Crystal & Case & Theory & Remark & Result \\
\hline
β-Si$_{3}$N$_{4}$(0001) (NH$_{2}$: 6.0/nm², NH: 6.0/nm²) & reaction N-W(NtBu)2(NMe2)* + NH3 + NH3 → N-W(NtBu)2(NH2)* + HNMe2 + NH3 (co-reactant's ligand exchange; following N-H* + W(NtBu)2(NMe2)2 → N-W(NtBu)2(NMe2)* + HNMe2; the grafted W is bonded to one NH of the surface), 1.50 nm² cell & HSE06-D3(BJ)//r2SCAN+rVV10 & not checked against measurements & coadsorption energy of the two molecules before reaction (negative when bound) -0.75 eV; final-state energy with the by-product desorbed, referenced to the isolated reactants 0.36 eV; net energy change from isolated reactants to isolated products at the most favorable site examined 0.24 eV; pre-desorption reaction energy E$_{rxn}$ (vs. separated reactants) 0.43 eV; ΔE$_{des}$ of both gas products -0.07 eV \\
a-SiO$_{2}$ surface at a coverage of 4.1 F nm⁻² & etch step (*O)3SiF + HF(g) + NH3(g) → (*O)2SiF2 + *OH + NH3(g) (HF breaking the Si-O back bond, with NH3 as the proton's relay), at the Si that starts bonded to F at 1.56, O at 1.61, O at 1.62 and O at 1.64 Å, whose 1.64 Å bond breaks, 1.45 nm² cell & HSE06-D3(BJ)//r2SCAN+rVV10 with a ωB97M-V cluster correction & not checked against measurements; one patch of a glass that a learned potential made; one site of one small amorphous model; the surface is metastable, as it has a lower form & coadsorption energy E$_{coads}$ of both reactant molecules (negative = bound) -1.17 eV; ΣE(isolated products) − ΣE(isolated reactants) -1.19 eV; energy change on forming the adsorbed products from the separated reactants -1.95 eV; energy required to desorb the volatile reaction product 0.76 eV \\
TiN(111), with a full layer of NH in the places of the next N & reaction N-TiCl3* + NH3 + NH3 → N-TiCl2(NH2)* + NH3·HCl (co-reactant's ligand exchange; following N-H* + TiCl4 → N-TiCl3* + HCl; the grafted Ti is bonded to one N and two NH of the surface), 0.93 nm² cell & r2SCAN+rVV10 & not checked against measurements & coadsorption energy of the two molecules prior to reaction (negative when bound) -1.32 eV; pre-desorption reaction energy, from separated reactants to adsorbed products -0.63 eV \\
hydrogen-terminated germanium (111) with one Ge-H bond per top-layer atom & etch step (*Ge)GeF3 + HF(g) + HF(g) → *GeH + GeF4(g) + HF(g) (HF breaking the last Ge-Ge back bond, with a second HF as the proton's relay; once the site has reacted with 2 HF), 1.25 nm² cell & rev-vdW-DF2//r2SCAN+rVV10 & not checked against measurements & coadsorption energy E$_{coads}$ of both reactant molecules (negative = bound) -0.82 eV; net energy change from separated reactants to separated products at the best site located 0.35 eV \\
fluorinated bixbyite In2O3(111), with 10.1 F per nm² & etch step *InF3 + *O + HF(g) + HF(g) → *InF3-F + *O-H + HF(g) (HF splitting its H-F bond over InF3 and O, with a second HF as the proton's relay), at a site with one In that starts bonded to O at 2.09, O at 2.17, O at 2.29, F at 2.11, F at 2.16 and F at 2.24 Å, 1.78 nm² cell & r2SCAN+rVV10 & not checked against measurements; the surface has many forms, and lower ones may exist & coadsorption energy E$_{coads}$ of both reactant molecules (negative = bound) -1.61 eV \\
hydroxylated bixbyite Y2O3(111), with 3.1 bridging OH per nm² & etch step *Y + *OH + HF(g) + H2O(g) → *Y-F + H2O(g) + H2O(g) (HF turning OH into H2O, with H2O as the proton's relay), 1.94 nm² cell & HSE06-D3(BJ)//r2SCAN+rVV10 & not checked against measurements & coadsorption energy of the two molecules before reaction (negative = bound) -1.53 eV; energy change of reaction, separated reactants to products after desorption -0.60 eV; energy of the adsorbed product state with respect to the separated reactants -2.46 eV; ΔE$_{des}$ for both gaseous products 1.86 eV \\
Si(100)(2×1) with two H atoms per dimer (one on each Si) & etch step (*Si)2(*SiH)SiF + HF(g) + H2O(g) → (*Si)(*SiH)SiF2 + *SiH + H2O(g) (HF breaking the Si-Si back bond, with H2O as the proton's relay; doped with P; P in place of a subsurface Si, two bonds from the site), 1.18 nm² cell & r2SCAN+rVV10 & not checked against measurements; a state is metallic, and so sensitive to the k-mesh & coadsorption energy E$_{coads}$ of both reactant molecules (negative = bound) -0.94 eV; net energy change from separated reactants to separated products at the best site located -0.88 eV \\
α-Al$_{2}$O$_{3}$(1-102) fluorinated to 8.2 terminal F and 8.2 bridging F per nm² & etch step *AlF + *O + HF(g) + HF(g) → *AlF-F + *O-H + HF(g), where F is shared with Al (HF splitting its H-F bond over AlF and O, with a second HF as the proton's relay), at a site with one Al that starts bonded to O at 1.83, O at 1.85, O at 1.88, O at 1.94, O at 2.00 and F at 1.93 Å, 1.22 nm² cell & RPBE//r2SCAN+rVV10 & not checked against measurements; the surface is metastable, as it has a lower form & coadsorption energy E$_{coads}$ of both reactant molecules (negative = bound) -1.26 eV \\